DFT-PBEsol run on cubic aluminium (Al) [No. 225], substitutional Ir (Al site) at the 1/2⟨110⟩ dislocation of edge character, Burgers vector 1/2⟨110⟩, line along ⟨112⟩, glide plane (111), one defect per 9.8 Å of line finished: shortest bond length of Ir at the dislocation core = 2.61 Å, Löwdin atomic charge of Ir at the dislocation core = 0.26 e, core-centre distance of the minimum-energy site = 3.6 Å, excess Voronoi volume of its most stable site in the clean dislocation core = -2.0 %
DFT-PBEsol run on hexagonal zirconium (Zr) [No. 194], Ir_Zr at an edge ⟨a⟩ dislocation with a prismatic glide plane, Burgers vector 1/3⟨11-20⟩, line along [0001], glide plane (1-100), one defect per 10.2 Å of line finished: nearest-neighbor distance of Ir in the bulk = 2.70 Å, Löwdin charge of Ir in the bulk = 0.16 e
DFT-r2SCAN run on single interstitial Ir atom in a-MgAl2O4, charge 0, mean over cells' lowest sites (remark: this method missed its lab check; a learned potential made the glass) finished: minimum interatomic distance to Ir = 2.03 Å
DFT-r2SCAN run on single interstitial Ir atom in a-Ta3N5, charge +2, mean over cells' lowest sites (remark: this method missed its lab check; a learned potential made the glass; charge or spin leaves the guest in some cells) finished: minimum interatomic distance to Ir = 2.01 Å
DFT-r2SCAN run on an extra Ir atom in borosilicate glass with four B to 15 Si, charge -1, mean over cells' lowest sites (remark: this method missed its lab check; the glass is a bond-switching model) finished: minimum interatomic distance to Ir = 1.98 Å